DFT results

crystal	method	E_rel (start = 0) [eV]
Si: the Si(001) surface with 4 Ge added, structure 430941	PBEsol	-0.10